{"formula": "gas-phase electron–Al(CF3)Cl collision process yielding the Al(CF3)⁺ fragment ion, a neutral Cl atom and 2 free electrons", "xc": "CCSD(T)//ωB97X-D3(BJ)", "remark": "not checked against measurements", "0 K thermochemical limit for the reaction [eV]": 12.14}
{"formula": "electron-induced loss of a singly charged bromine cation from gas-phase RuOBr2 leaving neutral RuOBr and 2 free electrons", "xc": "PBE0-D3(BJ)//ωB97X-D3(BJ)", "remark": "not checked against measurements; a ground state's spin is unsure", "0 K thermochemical limit for the reaction [eV]": 14.72}
{"formula": "gas-phase dissociative electron attachment e⁻ + GeMe2I → GeMe2⁻ + I", "xc": "ωB97M-V//ωB97X-D3(BJ)", "remark": "not checked against measurements", "0 K thermochemical limit for the reaction [eV]": 1.32}
{"formula": "reaction GeCl2(NH3)(g) + e⁻ → GeCl2⁺(g) + NH3(g) + 2e⁻", "xc": "B2GP-PLYP-D3(BJ)//ωB97X-D3(BJ)", "remark": "not checked against measurements", "0 K thermochemical limit for the reaction [eV]": 10.93}
{"formula": "gas-phase dissociative ionization e⁻ + SiCl2(NHtBu) → SiCl(NHtBu)⁺ + Cl + 2 e⁻", "xc": "ωB97M-V//ωB97X-D3(BJ)", "remark": "not checked against measurements", "0 K thermochemical limit for the reaction [eV]": 11.08}
{"formula": "the gas-phase dissociative ionization e⁻ + AlH(OH2) → AlH + H2O⁺ + 2 e⁻", "xc": "ωB97M-V//ωB97X-D3(BJ)", "remark": "not checked against measurements; a structure keeps a stray imaginary mode", "0 K thermochemical limit for the reaction [eV]": 12.84}
{"formula": "gas-phase dissociative electron attachment e⁻ + InH(OEt) → InH + OEt⁻", "xc": "PBE0-D3(BJ)//ωB97X-D3(BJ)", "remark": "not checked against measurements", "0 K thermochemical limit for the reaction [eV]": 0.27}
{"formula": "electron-induced ion-pair dissociation of gaseous W(CO)5(N2) into N2⁺ and W(CO)5⁻", "xc": "ωB97M-V//ωB97X-D3(BJ)", "remark": "not checked against measurements", "0 K thermochemical limit for the reaction [eV]": 14.84}
{"formula": "SbF(g) + e⁻ → Sb(g) + F⁻(g)", "xc": "CCSD(T)//ωB97X-D3(BJ)", "remark": "not checked against measurements", "0 K thermochemical limit for the reaction [eV]": 0.73}
{"formula": "electron-induced loss of a singly charged chlorine cation from gas-phase MoCl2(CO)2 leaving neutral MoCl(CO)2 and 2 free electrons", "xc": "CCSD(T)//ωB97X-D3(BJ)", "remark": "not checked against measurements; a ground state's spin is unsure", "0 K thermochemical limit for the reaction [eV]": 16.86}
{"formula": "electron-attachment-induced cleavage of vapor-phase HfClBr2 into neutral HfBr2 and the atomic chlorine anion", "xc": "PBE0-D3(BJ)//ωB97X-D3(BJ)", "remark": "not checked against measurements", "0 K thermochemical limit for the reaction [eV]": 1.71}
{"formula": "gas-phase electron–WHCl3 collision process yielding the WCl3⁺ fragment ion, a neutral H atom and 2 free electrons", "xc": "CCSD(T)//ωB97X-D3(BJ)", "remark": "not checked against measurements; a ground state's spin is unsure", "0 K thermochemical limit for the reaction [eV]": 11.05}
{"formula": "electron-attachment-induced H2O loss from gas-phase Co(CO)(NO)(OH2) giving Co(CO)(NO)⁻", "xc": "PBE0-D3(BJ)//ωB97X-D3(BJ)", "remark": "not checked against measurements", "0 K thermochemical limit for the reaction [eV]": -0.80}
{"formula": "electron-attachment-induced cleavage of vapor-phase SnF3 into neutral SnF2 and the atomic fluorine anion", "xc": "ωB97M-V//ωB97X-D3(BJ)", "remark": "not checked against measurements", "0 K thermochemical limit for the reaction [eV]": -0.77}
{"formula": "electron-attachment-induced cleavage of vapor-phase WI3 into neutral WI2 and the atomic iodine anion", "xc": "PBE0-D3(BJ)//ωB97X-D3(BJ)", "remark": "not checked against measurements", "0 K thermochemical limit for the reaction [eV]": 0.13}
{"formula": "the gas-phase dissociative electron attachment e⁻ + Hf(MeCp)2 → Hf(MeCp)⁻ + MeCp", "xc": "r2SCAN-D4//ωB97X-D3(BJ)", "remark": "not checked against measurements; a ground state's spin is unsure", "0 K thermochemical limit for the reaction [eV]": 4.02}
{"formula": "electron-impact fragmentation of SnF2Br2 gas into the cation SnF2Br⁺ and the atomic anion Br⁻", "xc": "ωB97M-V//ωB97X-D3(BJ)", "remark": "not checked against measurements", "0 K thermochemical limit for the reaction [eV]": 9.00}
{"formula": "gas-phase dissociative electron attachment e⁻ + MeNHNH2 → CH3NNH2 + H⁻", "case": "parent molecule: methylhydrazine", "xc": "r2SCAN-D4//ωB97X-D3(BJ)", "remark": "not checked against measurements", "0 K thermochemical limit for the reaction [eV]": 2.38}
{"formula": "gas-phase dissociative ionization e⁻ + (SiMeCl2)2 → CH3SiCl2SiCl2CH2 + H⁺ + 2 e⁻", "case": "parent molecule: 1,1,2,2-tetrachloro-1,2-dimethyldisilane", "xc": "r2SCAN-D4//ωB97X-D3(BJ)", "remark": "not checked against measurements", "0 K thermochemical limit for the reaction [eV]": 17.74}
{"formula": "the gas-phase dissociative electron attachment e⁻ + Cu(O2CH) → Cu⁻ + O2CH", "xc": "r2SCAN-D4//ωB97X-D3(BJ)", "remark": "not checked against measurements", "0 K thermochemical limit for the reaction [eV]": 2.08}
{"formula": "electron-induced loss of a singly charged fluorine cation from gas-phase CoF(CO)3 leaving neutral Co(CO)3 and 2 free electrons", "xc": "B2GP-PLYP-D3(BJ)//ωB97X-D3(BJ)", "remark": "not checked against measurements; a ground state's spin is unsure; spin-contaminated", "0 K thermochemical limit for the reaction [eV]": 21.59}
{"formula": "the gas-phase dissociative electron attachment e⁻ + W(O)H → WH + O⁻", "xc": "r2SCAN-D4//ωB97X-D3(BJ)", "remark": "not checked against measurements", "0 K thermochemical limit for the reaction [eV]": 5.73}
{"formula": "gas-phase electron–GeH3Cl collision process yielding the GeH3⁺ fragment ion, a neutral Cl atom and 2 free electrons", "xc": "B2GP-PLYP-D3(BJ)//ωB97X-D3(BJ)", "remark": "not checked against measurements", "0 K thermochemical limit for the reaction [eV]": 11.98}
{"formula": "the gas-phase dissociative electron attachment e⁻ + MoCl4(NMe2) → MoCl3(NMe2)⁻ + Cl", "xc": "r2SCAN-D4//ωB97X-D3(BJ)", "remark": "not checked against measurements", "0 K thermochemical limit for the reaction [eV]": 0.64}